## bare In0.5Ga0.5As(110), surface Ga atom (bonded to 3 As, and to C of the adsorbate; 0.2 Å below the adsorbate-free surface's top heavy atom) beside reacted GaMe3 (split into C2H6Ga (on As) and CH3 (on Ga)), coverage 0.69 per nm²
PBEsol ΔSCF on r2SCAN+rVV10 geometries results
remark: its lab check passed, but had no case like this; the alloy is an ordered stand-in; other products may be lower
Ga 2p3/2 relative binding energy (substrate line set to zero): -0.38 eV

## α-cristobalite SiO2(101) with 4.9 single silanols per nm², Ga atom (bonded to 3 C, and to O of the surface) of intact adsorbed Ga(tBu)3, coverage 0.61 per nm²
r2SCAN ΔSCF on r2SCAN+rVV10 geometries results
remark: not checked against measurements
core-level Ga 2p3/2 binding-energy shift (relative to Ga bonded to 3 C in gaseous Ga(tBu)3): -1.05 eV
initial-state part of the Ga 2p3/2 shift (relative to Ga bonded to 3 C in gaseous Ga(tBu)3): -0.52 eV
final-state (screening) part of the Ga 2p3/2 shift (relative to Ga bonded to 3 C in gaseous Ga(tBu)3): -0.53 eV

## bare, unpassivated (110) GaAs, surface Ga atom (bonded to 3 As, and to O of the adsorbate; 0.4 Å below the adsorbate-free surface's top heavy atom; one of 3 alike) beside reacted N2O (split into N2 (with no bond to the surface) and O (on Ga)), 0.74 nm⁻² coverage
r2SCAN ΔSCF on r2SCAN+rVV10 geometries results
remark: its lab check passed, but had no case like this; other products may be lower
Ga 2p3/2 relative binding energy (substrate line set to zero): 0.02 eV
Ga 2p3/2 BE shift from the substrate line (initial-state part only): -0.34 eV
final-state component of the Ga 2p3/2 CLS (referenced to the substrate line): 0.36 eV

## (010) β-Ga2O3 hydroxylated to 5.8 bridging and 5.8 terminal OH/nm², surface Ga atom (bonded to 5 O, and to O of the adsorbate; 1.8 Å below the adsorbate-free surface's top heavy atom) beside intact adsorbed HCOOH, 0.73 nm⁻² coverage
HSE06 ΔSCF on r2SCAN+rVV10 geometries results
remark: its lab check passed, but had no case like this; partly dissociated, with a bond stretched by over 18%; at best metastable, as a reacted form is lower
Ga 2p3/2 relative binding energy (substrate line set to zero): 0.20 eV